DFT results

formula; system; functional; remark; result
bare tungsten(110); "MoCl5 adsorbed on a full inhibitor layer of methanesulfonic acid (bound by MeSO3H → CH3SO3* + ½ H2; 6.1 per nm²), less one molecule per cell,, surface cell area 1.48 nm²"; transition-state theory on r²SCAN+rVV10; "not checked against measurements; with estimated vibrations"; "Arrhenius activation energy of molecular desorption (400 °C) 2.29 eV; log10 of the prefactor of molecular desorption in s⁻¹ (400 °C) 18.7; log10 of the rate constant of molecular desorption in s⁻¹ (250 °C) -3.4; log10 of the rate constant of molecular desorption in s⁻¹ (400 °C) 1.6; log10 of the rate constant of molecular desorption in s⁻¹ (550 °C) 4.7"
a-TiO₂ (4.1 OH/nm²); "MoO2Cl2 adsorbed on a full inhibitor layer of ethanol (bound by EtOH + OH* → C2H5O* + H2O; 4.1 per nm²), surface cell area 1.46 nm²"; transition-state theory on HSE06-D3(BJ)//r²SCAN+rVV10; "not checked against measurements; one patch of a glass that a learned potential made; with estimated vibrations"; "Arrhenius activation energy of molecular desorption (400 °C) 1.07 eV; log10 of the rate constant of molecular desorption in s⁻¹ (250 °C) 7.5; log10 of the rate constant of molecular desorption in s⁻¹ (400 °C) 9.9; log10 of the rate constant of molecular desorption in s⁻¹ (550 °C) 11.3"
β-Si3N4(0001) with 6.0 OH and 6.0 NH per nm², carrying the product of Ru(dmbd)(CO)3 → Ru(dmbd)(CO)2* + CO; H2 adsorbed, surface cell area 1.50 nm²; transition-state theory on optB88-vdW//r²SCAN+rVV10; "not checked against measurements; the slab has a lower form"; "Arrhenius activation energy of molecular desorption (250 °C) 0.02 eV; log10 of the rate constant of molecular desorption in s⁻¹ (150 °C) 12.5; log10 of the rate constant of molecular desorption in s⁻¹ (250 °C) 12.6; log10 of the rate constant of molecular desorption in s⁻¹ (350 °C) 12.6; log10 of the rate constant of molecular desorption in s⁻¹ (450 °C) 12.6"
clean (100) surface of TiN; "MoO2Cl2 adsorbed on a full inhibitor layer of ethanol (bound by EtOH → C2H5O* + ½ H2; 6.7 per nm²), surface cell area 1.78 nm²"; transition-state theory on r²SCAN+rVV10; "not checked against measurements; its electronic state is in doubt; the adsorbed precursor is ionized, so this holds only at about one per cell; with estimated vibrations"; "Arrhenius activation energy of molecular desorption (400 °C) 0.52 eV; log10 of the prefactor of molecular desorption in s⁻¹ (400 °C) 16.4; log10 of the rate constant of molecular desorption in s⁻¹ (250 °C) 11.3; log10 of the rate constant of molecular desorption in s⁻¹ (400 °C) 12.5; log10 of the rate constant of molecular desorption in s⁻¹ (550 °C) 13.2"